PBEsol predicts that V3Mo2 (R-3m) (at 12 GPa) has a lowest optical phonon at the zone centre (negative if imaginary) of 222.5 cm⁻¹.
LDA gives MgRuO₄ (#30) a density of states within about 0.4 eV of the Fermi level of 0.595 states/eV per atom.
HSE06 predicts that LaAuInGe₂ (#119) (remark: doubtful: it includes the strain energy of another functional's geometry) has a formation energy of -0.50 eV per atom.
PBEsol predicts that Hf₂TaSi₆ (#21) has a computed band gap of 0.00 eV.